crystal; space group; system; theory; remark; result
WSi2; I4/mmm; Sn in solid solution, rich conditions defined by equilibrium with the elemental solids or by vacancy formation energies falling to zero, other intermetallic or compound phases disregarded; RPBE on r2SCAN geometries; "the same calculation in r2SCAN missed its lab check; may not be converged with the cell's size; this route is in doubt"; "equilibrium activation energy of diffusion by Si vacancies, from its most stable site (W-rich) 1.68 eV; equilibrium activation energy of diffusion by Si vacancies, from its most stable site (Si-rich) 2.14 eV"
O vacancy with two H inside, in amorphous InZnO (cation ratio In:Zn = 1:5); -; site-averaged value; HSE06; "a learned potential made the glass; not checked against measurements; in r2SCAN it would probably ionise first at some sites; a larger cell would probably lower r2SCAN's barrier at most sites"; lowest single-hop barrier (charge 0, from two H on metals to H2) 1.40 eV
amorphous Ga-Zn mixed oxide with a molar Ga-to-Zn ratio of 1:1; -; "Ga atom (with a share of the trapped electrons; neighbours O at 1.83, 1.90 and 1.95 Å; nearest metal Ga at 2.38 Å; 2.29 Å from the defect) at an O vacancy holding one H (charge -1; as H on metal; the missing O was bonded to 3 Ga; nearest metals Ga at 1.8 Å, Ga at 1.9 Å, Ga at 2.3 Å, Zn at 3.1 Å and Zn at 3.2 Å)"; r2SCAN ΔSCF; "not checked against measurements; a learned potential made the glass; metals trap two of the electrons, and in HSE06 such forms are almost never as stable as charge +1; without the cell's charged background, about 0.2 eV higher per unit of positive charge"; core-level Ga 2p binding-energy shift (relative to its element's mean in the defect-free film) -0.42 eV
cubic BAs; F-43m; O on As's site; DD-RSH-CAM; this method missed its lab check; "transition level above valence band (+1/0) 0.42 eV; transition level below conduction band (+1/0) 1.37 eV; transition level above valence band (0/-1) 1.17 eV; transition level below conduction band (0/-1) 0.62 eV"
the MnP-type NiSi(010) / 7 H atoms per nm² / MnP-type NiSi(010) junction; -; listed from the bottom up, close-packed rows parallel; r²SCAN; "an idealized interface; a lower structure may exist"; "mean Bader charge of the interlayer's H atoms -0.30 e; shortest H-Si distance 1.69 Å; shortest H-Ni distance 1.55 Å"
interstitial O in a stack of orthorhombic Hf0.5Zr0.5O2 between TiN(111) electrodes with 5.6 more O per nm²; -; 7.5 Å from the electrode's outer plane at interface 1, in the orthorhombic Hf0.5Zr0.5O2, 6.3×10¹³ per cm²; LAK; "one site in one model; only one void was searched; not checked against measurements"; formation energy at the electrode's Fermi level (against O2 molecules) -4.38 eV
N2H4* on Ru(0001) at an EtCp precoverage of 1.9 nm⁻²; -; A = 1.59 nm²; rev-vdW-DF2; -; "net Bader charge on the adsorbate 0.14 e; work function change on adsorption -0.44 eV; highest harmonic wavenumber of the adsorbate 3338 cm-1"
amorphous InGaZnO_x (In/Ga/Zn molar ratio 2/1/2); -; "O atom (neighbours Ga at 1.87 Å (which has 5 O), Zn at 1.92 Å (4 O), Zn at 1.98 Å (5 O); 3.32 Å from the defect) at an O vacancy (charge +1; the missing O was bonded to 1 In and 3 Zn; nearest metals In at 2.2 Å, Zn at 2.2 Å, Zn at 2.3 Å, Zn at 2.5 Å and Zn at 3.7 Å)"; HSE06 on r2SCAN geometries; "a learned potential made the glass; it may ionize in a larger cell; this form is never the stable one in HSE06"; "net s spin on the atom (in its PAW sphere) 0.005 electrons; net p spin on the atom (in its PAW sphere) 0.025 electrons"
gaseous AlH(vinyl); -; name: hydrido(vinyl)aluminium; ωB97X-D3(BJ); -; "zero-point energy 1.295 eV; lowest harmonic wavenumber 190 cm-1; highest harmonic wavenumber 3195 cm-1"
Al dangling bond (backed by three N) near the interface of Si3N4 on the polar faces of Al0.25Ga0.75N; -; 0.7 Å into the Al0.25Ga0.75N from interface 1, the metal face, (0001), of Al0.25Ga0.75N against Si3N4, total charge +1, reaction: Al-H + H on an anion → bare Al + H2; r2SCAN + transition-state theory with a kT/h prefactor; "one path at one site in one model; not checked against measurements"; "log10 of the zero-point-corrected forward rate per second (at 125 °C) 0.6; log10 of the zero-point-corrected forward rate per second (at 400 °C) 5.9; log10 of the zero-point-corrected reverse rate per second (at 125 °C) 10.7; log10 of the zero-point-corrected reverse rate per second (at 400 °C) 11.9"
gas-phase dissociation Rh(MeCp)(C2H4)2⁻ → Rh(C2H4)2⁻ + MeCp; -; -; ωB97M-V//ωB97X-D3(BJ); "not checked against measurements; the ion is at best metastable"; dissociation energy at 0 K 2.25 eV
amorphous InGaZnO_x (In/Ga/Zn molar ratio 2/2/1); -; "Ga atom (bonded to 4 O; 3.71 Å from the defect) (the lower in shift of 2 such) at interstitial H (charge -1; as H on metal; nearest metals In at 1.9 Å, In at 1.9 Å, Zn at 3.0 Å, Ga at 3.3 Å and In at 3.4 Å)"; r²SCAN; "not checked against measurements; a learned potential made the glass; usually not the lowest form at this charge; without the cell's charged background, about 0.2 eV higher per unit of positive charge; with the core hole its sign may differ"; "initial-state Ga 1s binding-energy shift (relative to its element's mean in the defect-free film) -0.22 eV; initial-state Ga 1s binding-energy shift (relative to the same atom without the defect) -0.19 eV"
H/Al3Ti(110) adlayer system with atomic H on the Al termination; -; A = 1.4 nm²; optB88-vdW//rev-vdW-DF2; "not checked against measurements; the surface itself rearranges"; mean formation energy per adsorbate (23.6 per nm², against H2(g)) -0.07 eV
Al(CH3CH(CH2)CH3)3Cl* → Al(CH3CH(CH2)CH3)2Cl* + CH3CH(CH2)CH3* on the Al-terminated RuAl(100) surface; -; -; harmonic transition-state theory on r2SCAN+rVV10//rev-vdW-DF2; "the same calculation in rev-vdW-DF2 missed its lab check on barriers; only an estimate, as no saddle converged"; "log10 of the forward rate constant in s⁻¹ (200 °C) 3.7; log10 of the forward rate constant in s⁻¹ (300 °C) 5.5; log10 of the forward rate constant in s⁻¹ (400 °C) 6.7; log10 of the backward rate constant in s⁻¹ (300 °C, per site at unit coverages) 1.2"
amorphous InGaZnO_x (In/Ga/Zn molar ratio 4/1/1); -; O atom (neighbours Ga at 1.84 Å (which has 5 O), In at 2.06 Å (6 O), In at 2.17 Å (6 O)), pristine structure from quench run 2, 1 eV line broadening, absolute energy scale set by the measured peak of ZnO; r2SCAN with half a core hole; "such values missed their lab check; a learned potential made the glass"; "onset of the O K-edge absorption (where the cross-section reaches 0.25 Mb) 531.88 eV; centroid of the O K-edge absorption (over 528 to 548 eV) 538.76 eV; peak energy of the O K-edge absorption (1st of 3 peaks) 534.7 eV; peak energy of the O K-edge absorption (2nd of 3 peaks) 538.0 eV; peak energy of the O K-edge absorption (3rd of 3 peaks) 546.7 eV"
rutile TiO2 with 4 In for Ti and 4 Ta for Ti in 8 formula units; -; lowest arrangement found, stress-free, space group P-421m; DD-PBE0 on r2SCAN+rVV10 geometries; not checked against measurements; calculated band gap 4.41 eV
Ir; Fm-3m; Al-C pair (Al on Ir's site and interstitial C), 108-site supercell; PBEsol on rescaled r2SCAN geometries; "not checked against measurements; the interaction reaches far, so further shells and periodic images may matter"; binding energy (of the most stable configuration found, positive if they attract) 0.170 eV
Zr in place of one Si atom 2.5 Å below the Si-terminated tetragonal MoSi2(112) surface; -; -; r2SCAN+rVV10 on rescaled rev-vdW-DF2 geometries; the same calculation in rev-vdW-DF2 missed its lab check on pure metals; "substitution energy (Zr taken from solid Zr, Si returned to solid Si) 1.13 eV; segregation energy (from the like site 4.4 Å deep, negative if this site is favored) -0.24 eV"
gaseous HfCp2Br2; -; name: dibromobis(cyclopentadienyl)hafnium; ωB97M-V//ωB97X-D3(BJ); -; "C 2p share of the orbital emptied by vertical ionization 63 %; Br 4p share of the orbital emptied by vertical ionization 32 %; root-mean-square radius of the orbital emptied by vertical ionization 2.7 Å"
bixbyite In2O3; -; bromine-on-oxygen substitution, charge +1, atom: In with 5 O at 2.06 to 2.22 Å and 1 Br at 2.57 Å, 2.6 Å from the defect; PBEsol ΔSCF on r2SCAN geometries; such values missed their lab check, which had only other elements; "core-level In 3d binding-energy shift (relative to the same site in the perfect crystal) 0.70 eV; core-level In 3d binding-energy shift (relative to the mean over In's sites in the perfect crystal) 0.67 eV"
amorphous WO3 with 4.1 OH per nm² (a model of tungsten's native oxide) versus amorphous SiO2 with 4.1 OH per nm²; -; initial uptake of tricarbonyl(trimethylenemethane)ruthenium with no inhibitor, precursor at 10 Pa; transition-state theory on r2SCAN+rVV10 (no better than guessing on published processes); "this method missed its lab check on sticking probabilities; first steps on ideal surfaces, not a film's selectivity; one patch of a glass that a learned potential made; the limits are for a further step that takes 1 s or no time; the reference surface relaxed to a lower form; the slab has a lower form; this approach missed its lab check on selectivity"; "lower limit of log10 of the uptake rate on oxidised W over that on SiO2 (250 °C) -1.3; lower limit of log10 of the uptake rate on oxidised W over that on SiO2 (350 °C) -3.1; upper limit of log10 of the uptake rate on oxidised W over that on SiO2 (250 °C) 2.0; upper limit of log10 of the uptake rate on oxidised W over that on SiO2 (350 °C) 3.9"
α-quartz SiO2(0001) with 9.7 geminal silanols per nm²; -; "C atom (in C3H9Si; bonded to 3 H and Si; one of 3 alike) of the adsorbed product of the step O-H* + SiMe3(NMe2) → O-SiMe3* + HNMe2, coverage 0.70 per nm²"; PBEsol ΔSCF on r2SCAN+rVV10 geometries; "not checked against measurements; the product may have lower forms"; core-level C 1s binding-energy shift (relative to C bonded to 3 H and Si in gaseous SiMe3(NMe2)) -0.12 eV
coherently strained Ni on Zn(0001); -; -; rev-vdW-DF2; "the same calculation in r2SCAN+rVV10 missed its lab check on wetting; the program warned about an electronic state"; binding energy per atom of the first monolayer against free atoms (positive if bound) 4.32 eV
Hf0.5Zr0.5O2 in the polar orthorhombic Pca2_1 structure doped with Ge at 6.25% of cation sites and containing uncompensated O vacancies at 3.12% of O sites; -; zero pressure, single Hf15Zr15Ge2O62 SQS realization, uniform (no nucleation or domain walls) switching via Pbcm with through-plane O displacement past the cations; r2SCAN+rVV10; "this method missed its lab check; real films switch at far lower fields"; "intrinsic coercive field from the path's steepest slope (forward) 13.5 MV/cm; intrinsic coercive field from the path's steepest slope (backward) 13.8 MV/cm"
asymmetric 52.2° grain boundary (3 -4 0)/(2 -11 10) (Σ75) in fcc Cu; -; -; r2SCAN + Landauer transport; "this method missed its lab check; may depend on the cell's size; a form of nearly equal energy has another resistance"; "specific resistance 0.196 fΩ m²; mean electron reflection probability 18.6 %; Landauer conductance per area 0.9505 ×10¹⁵ S/m²"
the gas-phase reaction Hf(CH3O)(MeCp)2(CH3) + cyclo[OSiH2OSiH2] → Hf(OSiH2OSiH2OCH3)(MeCp)2(CH3); -; "second reactant: a molecular model of a siloxane ring of two Si; surface modeled: silica"; transition-state theory with Eckart tunneling on PBE0-D3(BJ)//ωB97X-D3(BJ); "not checked against measurements; in ωB97M-V at 300 °C it's limited by collisions, so only an upper bound; overstated, as the saddle lies below the reactants"; "log10 of the rate constant in cm³ molecule⁻¹ s⁻¹ (100 °C, high-pressure limit) -9.6; log10 of the rate constant in cm³ molecule⁻¹ s⁻¹ (200 °C, high-pressure limit) -9.5; log10 of the rate constant in cm³ molecule⁻¹ s⁻¹ (300 °C, high-pressure limit) -9.6; log10 of the rate constant in cm³ molecule⁻¹ s⁻¹ (400 °C, high-pressure limit) -10.0"
ZrO2 in the tetragonal P42/nmc structure with Pr replacing 6.25% of the cations, charge-balanced by vacancies on 1.56% of the O sites; -; stress-free, Zr30Pr2O63 SQS supercell, one configuration; LDA; not checked against measurements; "shortest edge of the pseudocubic cell 5.061 Å; middle edge of the pseudocubic cell 5.067 Å; longest edge of the pseudocubic cell 5.127 Å"
Cl-loss channel forming NiBr⁻ in DEA to gaseous NiClBr; -; -; PBE0-D3(BJ)//ωB97X-D3(BJ); "not checked against measurements; a ground state's spin is unsure"; thermochemical threshold energy at 0 K 2.37 eV
neutral Al atom interacting with a neutral Cr atom in vacuum; -; most stable electronic state found, E = 0 for the dissociated atoms; scalar-relativistic PBE0; not checked against measurements; "interaction energy (0.15 Å apart) 10730.1 eV; interaction energy (0.2 Å apart) 6125.7 eV; interaction energy (0.25 Å apart) 3877.2 eV; interaction energy (0.3 Å apart) 2639.3 eV; interaction energy (0.35 Å apart) 1792.4 eV; interaction energy (0.4 Å apart) 1246.1 eV"
SiO2 film on Si3N4; -; "N atom (bonded to 4 Si at 1.76 to 1.98 Å; 1.9 Å from the defect's centre; 3.5 Å into the amorphous Si3N4 from the interface) at a Si dangling bond (backed by two N and one O) (charge +1; 1.9 Å into the amorphous Si3N4 from the interface) in a stack"; HSE06; one small model of the interface; intrinsic-atomic-orbital (IAO) charge of N (ground state) -1.01 e
gaseous YH2⁺; -; singlet, cation of: yttrium dihydride; ωB97X-D3(BJ); -; "harmonic wavenumber (mode 1 of 3 in ascending order) 531 cm-1; harmonic wavenumber (mode 2 of 3 in ascending order) 1669 cm-1; harmonic wavenumber (mode 3 of 3 in ascending order) 1711 cm-1"
Nb; Im-3m; aluminum substitutional; r²SCAN; -; "relaxation volume (216-site supercell) -2.5 Å³; distance from the defect atom to the nearest Nb atom 2.88 Å; Bader charge of the Al defect atom -0.28 e"